We ran r2SCAN meta-GGA on Cu4Zr7S16 [R3m] and found that its electron mass (in the ab plane) is 0.45 m_e and its electron mass (along c) is 0.34 m_e.
When BiAl2Se4 [P4/nnc] is calculated with r2SCAN+rVV10, the electron mass (in the ab plane) is 1.7 m_e and the electron mass (along c) is 2.0 m_e.
When KLaI4 [P2/m] is calculated with r2SCAN+rVV10, the electron mass (along b) is 1.4 m_e, the electron mass (at 5° from [101]) is 2.6 m_e and the electron mass (at 4° from [10−1]) is 14 m_e.
When SbO(SO4) [P-1] is calculated with r2SCAN meta-GGA, the electron mass (at 10° from c) is 0.24 m_e, the electron mass (at 22° from [11−1]) is 0.93 m_e and the electron mass (at 17° from [1−10]) is 5.7 m_e.
We ran r2SCAN+rVV10 on PbUSn2S6 [R3] and found that its electron mass (in the ab plane) is 29 m_e.
We ran r2SCAN meta-GGA on Cs2TaF7 [C2/c] and found that its electron mass (at 2° from c) is 12 m_e and its electron mass (along b) is 41 m_e.
When LiPm2IrO6 [P21/c] is calculated with r2SCAN meta-GGA, the electron mass (at 13° from the normal to the ab plane) is 2.6 m_e, the electron mass (at 13° from a) is 6.6 m_e and the electron mass (along b) is 15 m_e.
We ran r2SCAN meta-GGA on LaCuF5 [C2/c] and found that its electron mass (along c) is 18 m_e, its electron mass (normal to the bc plane) is 22 m_e and its electron mass (along b) is 32 m_e.
We ran r2SCAN meta-GGA on Cu2CdSiSe4 [I-42m] and found that its electron mass (in the ab plane) is 0.12 m_e and its electron mass (along c) is 0.12 m_e.
We ran r2SCAN meta-GGA on RbAm(CO3)2 [C2/c] and found that its electron mass (along b) is 12 m_e and its electron mass (at 2° from a) is 13 m_e.
When Ba2SnSe3F2 [Pnma] is calculated with r2SCAN+rVV10, the electron mass (along a) is 0.87 m_e, the electron mass (along c) is 1.0 m_e and the electron mass (along b) is 5.7 m_e.
We ran r2SCAN+rVV10 on ordered Mg0.5Zn0.5Se [Pmn21] and found that its electron mass (along a) is 0.17 m_e, its electron mass (along c) is 0.19 m_e and its electron mass (along b) is 0.19 m_e.
When Sr3Pt2O6 [C2/c] is calculated with r2SCAN meta-GGA, the electron mass (at 10° from c) is 2.7 m_e and the electron mass (at 10° from the normal to the bc plane) is 6.7 m_e.
We ran r2SCAN meta-GGA on Ra2ScO3F [I4mm] and found that its electron mass (in the ab plane) is 0.45 m_e and its electron mass (along c) is 0.59 m_e.
When Na2SrBr2Cl2 [C2/m] is calculated with r2SCAN+rVV10, the electron mass (along b) is 0.38 m_e, the electron mass (normal to the bc plane) is 0.39 m_e and the electron mass (along c) is 0.40 m_e.
When Li2BaIrCl8 [P-1] is calculated with r2SCAN+rVV10, the electron mass (at 4° from b) is 4.0 m_e, the electron mass (at 21° from c) is 22 m_e and the electron mass (at 16° from the normal to the bc plane) is 28 m_e.
We ran r2SCAN meta-GGA on SrHoIO6 [P-31c] and found that its electron mass (in the ab plane) is 0.64 m_e and its electron mass (along c) is 0.91 m_e.
We ran r2SCAN meta-GGA on Cs3ClF6 [Immm] and found that its electron mass (along b) is 2.7 m_e and its electron mass (along c) is 15 m_e.
We ran r2SCAN meta-GGA on YCu2ScO4 [P-3m1] and found that its electron mass (in the ab plane) is 0.97 m_e and its electron mass (along c) is 1.5 m_e.
We ran r2SCAN+rVV10 on KTl3Cl4 [Cmmm] and found that its electron mass (along c) is 0.31 m_e, its electron mass (along a) is 0.33 m_e and its electron mass (along b) is 0.89 m_e.
When Rb3AuSn4 [Pmmn] is calculated with r2SCAN meta-GGA, the electron mass (along c) is 0.34 m_e, the electron mass (along a) is 0.39 m_e and the electron mass (along b) is 1.2 m_e.
When KBe2(BO3)F2 [R-3c] is calculated with r2SCAN meta-GGA, the electron mass (in the ab plane) is 0.64 m_e and the electron mass (along c) is 0.51 m_e.
When C15H11F3N2O2Pd [Cc] is calculated with r2SCAN+rVV10, the electron mass (along b) is 1.1 m_e and the electron mass (along c) is 5.2 m_e.
We ran r2SCAN+rVV10 on C17H22O5S [P1] and found that its electron mass (at 5° from c) is 22 m_e.